DFT results

With SevenNet-l3i5 (machine-learned potential), we obtain for CeRuSn (C2/m, monoclinic) a formation energy from the elements of -0.64 eV per atom.